First-principles data

| Crystal | Space group | Functional | Incompressibility [GPa] |
|---|---|---|---|
| monoclinic GeSn3Si2N8 | Pm | PET-OMAD-S (machine-learned potential) | 145 |
| orthorhombic ZnSn3O4 | Pmm2 | MACE-MPA-0+D3(BJ) (machine-learned potential) | 42 |
| InGaSb2 | Cm | PBE | 45 |
| tetragonal GaInSc2N4 | I4/mmm | PBEsol | 194 |
| monoclinic WMoO4 | Pc | PET-OMAD-S (machine-learned potential) | 274 |
| CdAl5 | P2/m | PET-OMAD-S (machine-learned potential) | 75 |
| monoclinic Al2Li2Se3S | Pm | PBE | 32 |
| orthorhombic NiCoB2 | Amm2 | PBEsol | 303 |
| trigonal Nb2MgPbSr2O9 | P-3m1 | PBE | 135 |
| triclinic SnZn4GeSi2N8 | P1 | PET-OMAD-S (machine-learned potential) | 177 |
| rhombohedral Ag3CuO2 | R-3m | PBE | 74 |
| triclinic Hg3Cd2ZnTe6 | P1 | Stillinger-Weber (force field) | 44 |
| trigonal AlSc2Ga3N6 | P31m | PBEsol | 171 |
| monoclinic Sn2GeSe6 | C2/m | MACE-MPA-0+D3(BJ) (machine-learned potential) | 26 |
| HfZr3N4 | Imm2 | PET-OMat-S (machine-learned potential) | 236 |
| trigonal GaInSeTe | P3m1 | SevenNet-0+D3(BJ) (machine-learned potential) | 25 |